Q: What does ωB97X-D3(BJ) give for gaseous Au(NH3) (name: amminegold)?
A: The interatomic distance d(Au-N) is 2.327 Å.